Calculated properties

formula	space group	case	theory	remark	result
reaction Co(iPr-dad)2(g) + 2/3 Si3H8(g) → CoSi2(s) + 4 CH3CCH(g) + 4 HCN(g) + 26/3 H2(g)	-	iPr-dad: 1,4-diisopropyl-1,4-diazabutadiene	ωB97M-V with measured sublimation enthalpies and rev-vdW-DF2's formation energy of the solid	this method missed its lab check	reaction enthalpy at 298 K 11.82 eV
wurtzite AlN	P63mc	Ga on Al's site next to Zr on Al's site, charge 0, spin 1/2, about Cs symmetry, nucleus: Zr with 5 N at 2.06 to 2.72 Å, part of the defect and with the most spin	DD-PBE0 on HSE06 geometries	-	atomic spin population (Voronoi partitioning) 0.599 electrons
sapphire (alumina)	-	hafnium dopant on an aluminum site neighboring a lanthanum dopant on an aluminum site, charge +2, spin 1/2, about C1 symmetry, nucleus: La with 11 O at 2.13 to 3.06 Å, part of the defect, 4.13 Å from the atom with the most spin	DD-PBE0 on HSE06 geometries	-	atomic spin population (Voronoi partitioning) 0.027 electrons
ZrSi2 (zirconium disilicide)	#63	boron at an interstitial site, B kicks out one Si and occupies its site, B2H6 and H2 partial pressures of 1 bar each, neglecting compound formation	PBEsol on rescaled r2SCAN geometries	not checked against measurements	log10 of the equilibrium concentration of dissolved B in atoms per host atom at 100 °C -25.1; log10 of the equilibrium concentration of dissolved B in atoms per host atom at 400 °C -11.7; log10 of the equilibrium concentration of dissolved B in atoms per host atom at 800 °C -5.4
(001)-oriented monoclinic HfO2 after surface hydroxylation (7.6 × 10¹⁴ OH/cm² in bridging sites)	-	Xe atom (no bond to the surface) of reacted XeF2 (split into Xe (with no bond to the surface) and 2 × F (on Hf)), θ = 0.95 nm⁻²	r2SCAN ΔSCF on r2SCAN+rVV10 geometries	not checked against measurements; other products may be lower	Xe 3d5/2 binding energy shift relative to Xe bonded to 2 F in gas-phase XeF2 -4.29 eV; initial-state contribution to the Xe 3d5/2 core-level shift relative to Xe bonded to 2 F in gas-phase XeF2 -3.38 eV; screening contribution to the Xe 3d5/2 binding energy shift with respect to Xe bound to 2 F atoms in gaseous XeF2 -0.91 eV
amorphous In-Ga-Zn oxide (In:Ga:Zn = 2:1:3)	-	Zn atom (neighbours O at 1.90, 1.91, 2.04, 2.19 and 2.43 Å; nearest metal Zn at 2.58 Å; 2.49 Å from the defect) at interstitial H (charge +1; as a hydroxyl; nearest metals Zn at 2.4 Å, Zn at 2.5 Å, In at 2.5 Å, Ga at 2.7 Å and In at 2.7 Å)	r2SCAN meta-GGA	such values missed their lab check; a learned potential made the glass; includes a lasting rearrangement of the glass	⁶⁷Zn quadrupolar coupling constant C_Q 28.3 MHz; EFG tensor asymmetry 0.67
GaAs (gallium arsenide)	-	tungsten at an interstitial site, charge +1, spin 1/2, about C3v symmetry, nucleus: Ga with 4 As at 2.40 to 2.59 Å and 1 W at 2.58 Å, 2.58 Å from the atom with the most spin, mean of 3 alike	r2SCAN on HSE06 geometries	the isotropic part lacks core polarization; in a test radical the isotropic part was over 25% off the all-electron value	gallium-69 contact hyperfine constant -41.5 MHz; ⁶⁹Ga anisotropic hyperfine parameter b (A∥ = a + 2b) -2.21 MHz
α-quartz SiO2(0001) surface with 9.7 geminal OH groups per nm²	-	etch step (*O)2SiF2 + HF(g) + MeOH(g) → (*O)SiF3 + *OH + CH3OH(g) (HF breaking the Si-O back bond, with MeOH as the proton's relay), lateral cell size: 1.44 nm²	HSE06-D3(BJ)//r2SCAN+rVV10 with a ωB97M-V cluster correction	not checked against measurements	pre-reaction coadsorption energy of the two molecules (negative values indicate binding) -1.39 eV; ΔE_rxn with reactants and products at infinite separation 0.06 eV; final-state energy relative to the separated reactants (products still adsorbed) -0.41 eV
diffusion of the interstitial H along the Σ9 (221)[1-10] symmetric tilt grain boundary in CsCl-type RuAl	-	-	RPBE	not checked against measurements	diffusion barrier along [1-10] 0.36 eV; diffusion barrier along [11-4] 0.65 eV; lowest-direction migration energy relative to bulk 0.17 eV; migration barrier in the easiest direction minus the bulk's, plus the segregation energy -0.23 eV
β-gallium oxide	#12	beryllium dopant on a gallium site neighboring a fluorine dopant on an oxygen site, charge 0, at a 4-fold site of Ga and a 3-fold site of O, Cs symmetry, atom: the defect's F, with 2 Ga and 1 Be as neighbours	r2SCAN meta-GGA	-	on-site force constant along the stiffest axis (all other atoms fixed) 7.90 eV/Å²; on-site force constant along the intermediate principal axis (all other atoms fixed) 7.20 eV/Å²; on-site IFC (softest axis, other atoms fixed) 3.80 eV/Å²
Si0.5Ge0.5(100)-(2×1), with one H on each dimer atom, then modified (H replaced by Cl: 6.5 per nm²)	-	recoil ejection of SiCl from the surface, kick along the outward normal to the group SiCl as a whole, which has 3 Si-Ge bonds to the surface and whose Si lies 2.03 Å below the highest atom, 1.22 nm² cell at 0 K	r2SCAN meta-GGA	-	mean Si–Ge anchoring bond length, pre-kick 2.41 Å; Si–Cl distance inside the group before the recoil kick 2.04 Å; summed Bader atomic charges of the moiety before the momentum kick 0.30 e
electron-induced cleavage of a free Cr(CO)4(OH2) molecule into neutral Cr(CO)4, the H2O⁺ fragment ion and 2 outgoing electrons	-	-	B2GP-PLYP-D3(BJ)//ωB97X-D3(BJ)	not checked against measurements	thermodynamic threshold energy at 0 K 13.70 eV
a-In–Ga–Zn–O with cation ratio In:Ga:Zn = 2:1:2	-	O atom (bonded to 3 In and 1 Ga; 2.72 Å from the defect) at an O vacancy holding two H (charge 0; as two H on metals; the missing O was bonded to 1 In, 1 Ga and 1 Zn; nearest metals Ga at 1.7 Å, Zn at 2.1 Å, In at 2.2 Å, Zn at 3.4 Å and Ga at 3.5 Å)	r2SCAN meta-GGA	such values missed their lab check; a learned potential made the glass	C_Q(¹⁷O) 2.59 MHz; EFG tensor asymmetry 0.18
InGaZnO4 (IGZO)	#10	manganese dopant on a gallium site, Ga and Zn ordered in rows, charge -1, spin 5/2, about Cs symmetry, nucleus: In with 6 O at 2.15 to 2.22 Å, 3.63 Å from the atom with the most spin, mean of 2 alike	r2SCAN on HSE06 geometries	the isotropic part lacks core polarization	¹¹⁵In isotropic hyperfine constant 15.1 MHz; anisotropic ¹¹⁵In hyperfine interaction constant b (A∥ = a + 2b) 0.47 MHz
Pca2_1 Hf0.5Zr0.5O2(111) ferroelectric capacitor with Pt(111) electrodes under short-circuit boundary conditions	-	6 cation planes thick, ordered alloy, fcc Pt strained to fit the film, abrupt single-domain model, polarization counted from cubic fluorite, with 1/2 H added for each outermost cation at its top interface, polarized away from the top interface, at the interface that the polarization points away from	r2SCAN+rVV10	not checked against measurements	number of contacts per unit area between film Zr and electrode Pt atoms 6.6 per nm²; min. contact length (film Zr to electrode Pt) 3.30 Å; mean contact distance between the film's zirconium and the electrode's platinum atoms 3.43 Å; number of contacts per unit area between film Hf and electrode Pt atoms 11.0 per nm²; min. contact length (film Hf to electrode Pt) 3.32 Å; mean contact distance between the film's hafnium and the electrode's platinum atoms 3.55 Å
Al on Ge's site in free-standing monolayer GeSe (puckered)	-	-	r2SCAN+rVV10	not checked against measurements	formation energy when neutral (from fcc Al and diamond-structure Ge) -0.59 eV